Calculations on YK2O6Br (No. 225) (at the lattice parameters of K2YO6I) with DFT-r2SCAN (remark: doubtful) yield a static dielectric constant ε_0 of 26.9. With r²SCAN+D4, we obtain for β-Ga2O3 (C2/m) (+2.4% biaxial strain in the (100) plane) a static dielectric constant ε_0 of 11.7. When unstrained Ga2O3 (β, C2/m) is measured, the static permittivity is 9.57. Calculations on Cu2Al2Te3Se (C2) with DFT-PBEsol (remark: doubtful) yield a static dielectric constant ε_0 of 11.5. Calculations on Na3BrI2 (No. 139) with DFT-r2SCAN yield a static dielectric constant ε_0 of 8.1.